amorphous InGaZnO4, O atom (bonded to 2 In, 1 Ga and 1 Zn; 3.10 Å from the defect) at interstitial H (charge +1; as a hydroxyl; nearest metals Zn at 2.2 Å, Zn at 2.4 Å, In at 2.5 Å, Ga at 2.7 Å and Ga at 2.8 Å) | HSE06 on r²SCAN geometries (remark: such values missed their lab check; a learned potential made the glass) | ¹⁷O QCC (C_Q) 2.75 MHz